[r2SCAN meta-GGA] Mg2ScPd2 (C2/m): mean atomic volume = 17.6 Å³ per atom
[HSE06 hybrid DFT] Sr2CaWO6 (C2/m): modulus of rigidity (Hill average) = 56.50 GPa, polycrystalline Young's modulus (Hill) = 147.2 GPa, ω_max(Γ) of the simulation cell = 842.9 1/cm, Poisson's ratio (Hill) = 0.302, vL (polycrystal) = 5.798 km s⁻¹, transverse acoustic velocity vT in polycrystalline form = 3.087 km s⁻¹
[vdW-DF-cx] Zn2CdGe3As6 (C2) (remark: doubtful: it includes the strain energy of another functional's geometry): heat of formation = -0.04 eV/atom
[DFT (PBEsol)] SrPb3O4 (I4mm) (remark: doubtful: it relaxed to a cell whose proportions differ from the given one's by over 8%): wavenumber of the lowest-lying optical phonon at the Brillouin zone centre (negative if imaginary) = 54.39 1/cm